Computed values

Task: estimate the HISS result for a neutral Cr vacancy in CaCr2B6 (Immm) (27-atom cell).
Answer: density of states within about 0.4 eV of the Fermi energy 0.222 states/eV per atom

Q: What does HISS give for Y3NiIn5 (P31m)?
A: The density of states within about 0.4 eV of the Fermi energy is 0.267 states/eV per atom.

Task: estimate the rev-vdW-DF2 result for a neutral Sn-on-Au antisite (site 2 of 3) in Y6Au5Sn (Cmmm) (36-atom cell).
Answer: density of states within about 0.4 eV of the Fermi energy 0.766 states/eV per atom

Task: estimate the DFT (LDA) result for intermetallic Y₂Ir₃Ga (P6₃/mmc).
Answer: density of states within about 0.4 eV of the Fermi energy 0.625 states/eV per atom

Q: What does DFT (r2SCAN) give for a neutral Ni vacancy defect (site 3 of 4) in intermetallic TiNi₉Zn₂ (P4/mmm) (48-atom cell)?
A: The density of states within about 0.4 eV of the Fermi energy is 0.758 states/eV per atom, the spin polarization near the Fermi level is -52.33 %, the net μ_spin per cell is 10.92 μB and the max. atomic spin moment ms is 0.565 μB.

Q: What does hybrid DFT (HSE06) give for Mg substituting for Zr in Zr2Si (I4/mcm) (1 in 16)?
A: The density of states within about 0.4 eV of the Fermi energy is 0.487 states/eV per atom.

Q: What does DFT-PBEsol give for Ca substituting for Sr (next to 12 Rh and 6 Zn) in Sr2Rh5Zn5 (Pmmm) (1 in 4)?
A: The density of states within about 0.4 eV of the Fermi energy is 0.630 states/eV per atom.

Q: What does DFT (r2SCAN) give for Fe substituting for Ni (next to 6 Au and 6 Ni) in Ni7Au2 (P-31m) (1 in 21)?
A: The density of states within about 0.4 eV of the Fermi energy is 1.059 states/eV per atom, the spin polarization near the Fermi level is -70.30 %, the net μ_spin per cell is 18.63 μB and the max. atomic spin moment ms is 3.293 μB.

Q: What does r²SCAN+SOC give for a neutral Ag vacancy defect (site 1 of 7) in intermetallic Ag₁₄GaSn (Amm2) (32-atom cell)?
A: The density of states within about 0.4 eV of the Fermi energy is 0.290 states/eV per atom.

Q: What does DFT-PBEsol give for Zr on a lattice site in Pd (1 in 27)?
A: The density of states within about 0.4 eV of the Fermi energy is 1.432 states/eV per atom.

Q: What does BEEF-vdW give for IrNi2Ge (P4/mmm)?
A: The density of states within about 0.4 eV of the Fermi energy is 0.887 states/eV per atom.

Task: estimate the DFT (r2SCAN) result for Mo₁₂PtSi₃ (molybdenum platinum silicide) (Pmmm).
Answer: density of states within about 0.4 eV of the Fermi energy 0.493 states/eV per atom

Q: What does r²SCAN+rVV10 give for a neutral Ti antisite on the Mo site (site 2 of 2) in TiMo₂NbSe₈ (titanium molybdenum niobium selenide) (Pmm2) (24-atom cell)?
A: The density of states within about 0.4 eV of the Fermi energy is 0.549 states/eV per atom.

Q: What does BEEF-vdW give for V₂Fe₃Ge (vanadium iron germanide) (P6₃/mmc)?
A: The density of states within about 0.4 eV of the Fermi energy is 1.043 states/eV per atom, the spin polarization near the Fermi level is 19.71 % and the max. atomic spin moment ms is 1.720 μB.

Q: What does OFR2 give for LiLaGe2 (Pnma)?
A: The density of states within about 0.4 eV of the Fermi energy is 0.277 states/eV per atom.

Task: estimate the r²SCAN+rVV10 result for F on the O site in Zr₃C₂O (C2/m) (1 in 6).
Answer: density of states within about 0.4 eV of the Fermi energy 0.258 states/eV per atom